DFT results

Ca4 Ni5 P5 in Cmcm was studied in r2SCAN meta-GGA, where its average volume per atom equals 16.2 Å³/atom.
La3 Pt4 Sb4 in Immm was studied in r2SCAN meta-GGA, where its lanthanum 5d occupation number per atom equals 2.1, its centre of gravity of the occupied La 5d states with respect to the Fermi energy equals -2.64 eV, its lanthanum 4f occupation number per atom equals 0.2, its centre of gravity of the occupied La 4f states with respect to the Fermi energy equals -2.06 eV, its platinum 5d occupation number per atom equals 9.1 and its centre of gravity of the occupied Pt 5d states with respect to the Fermi energy equals -3.50 eV.
Within r2SCAN meta-GGA, Nb2PdCu in P4/mmm is found to have a computed band gap of 0.00 eV.
Mo1 Ta1 Zr2 in P4mm was studied in r2SCAN meta-GGA, where its average Bader charge of Zr equals 0.57 e, its average Bader charge of Ta equals -0.16 e and its average Bader charge of Mo equals -0.99 e.
Within r2SCAN+rVV10, Cl3 F10 K3 Sn5 in Cmcm is found to have a chlorine 3p occupation number per atom of 5.5, a band center ε_3p − E_VBM of occupied Cl states of -2.12 eV, a fluorine 2p occupation number per atom of 5.6 and a band center ε_2p − E_VBM of occupied F states of -4.33 eV.
I1 Mo1 S1 in F-43m was studied in r2SCAN shifted to the HSE06 gap, where its 589 nm absorption coefficient due to k-conserving transitions equals 0.76 per μm and its maximum theoretical PV efficiency for a 0.5-micrometer-thick absorber (direct absorption only) equals 16.3 %.
Br6 Cu1 Ra2 in P2_1/c was studied in r2SCAN+U+rVV10, where its copper 3d occupation number per atom equals 9.5, its band center ε_3d − E_VBM of occupied Cu states equals -3.31 eV, its bromine 4p occupation number per atom equals 5.7 and its band center ε_4p − E_VBM of occupied Br states equals -1.57 eV.
Within r2SCAN meta-GGA, Ge4 Ni6 Y1 in P-6m2 is found to have a shortest Ni–Ge bond length of 2.33 angstrom and a shortest Y–Ge bond length of 2.93 angstrom.
Within r2SCAN+rVV10, Ba1 Cs1 Te4 V1 in P2_1/m is found to have an average volume per atom of 39.0 Å³/atom.
In1 Ru4 Zr5 in P4/mmm was studied in r2SCAN meta-GGA, where its K_0 equals 153 GPa.
C15H13ClN4O2 in P-1 was studied in r2SCAN+rVV10, where its effective mass of electrons at an angle of 5° to [110] equals 4.2 m_0, its effective mass of electrons at an angle of 26° to the normal of the (100) plane equals 7.2 m_0 and its effective electron mass at 2° to the ab-plane normal equals 31 m_0.
Within r2SCAN+rVV10, Sr3As2 in I-42d is found to have a shortest Sr–As bond length of 3.05 angstrom.
Within r2SCAN meta-GGA, Pd1 Pt1 Sn1 Y1 in F-43m is found to have a computed band gap of 0.00 eV.
Ba1 Ir1 Mn1 P2 in I-4m2 was studied in r2SCAN meta-GGA, where its shortest Ir–P bond length equals 2.35 angstrom, its shortest Mn–P bond length equals 2.35 angstrom and its shortest Ba–P bond length equals 3.40 angstrom.
Within r2SCAN meta-GGA, Al1 Ni2 Sc3 in P4/mmm is found to have a mean imaginary part of the interband dielectric function from 800 to 2500 nm of 21.
Within r2SCAN meta-GGA, Ca1 O6 Ti1 W1 in P-31c is found to have a heat of formation of -2.97 eV/atom.